Simulation summary

Within r²SCAN, the (10-1) surface of Hf6N5 in C2/m (ending in Hf6N5 over Hf6N5) is found to have an E_vac − EF of 2.70 eV.

Within r²SCAN, the hexagonal SrAu5(10-10) surface in P6/mmm, #191 (top layer half a layer of Au, then 2 Au) is found to have an E_vac − EF of 4.85 eV.

the hexagonal LuCuSi(0001) surface in P6_3/mmc, #194 (top layer half a layer of Lu, then CuSi) was studied in r²SCAN, where its E_vac − EF equals 2.24 eV.

The (01-12) surface of SrCa3Mg8 in R3m (ending in 6 Mg over 2 Ca) was studied in r²SCAN, where its E_vac − EF equals 3.75 eV.